Q: What does r2SCAN give for ordered HgS0.25Te0.75 (space group P3m1, #156)?
A: The V/N is 33.2 Å3/atom.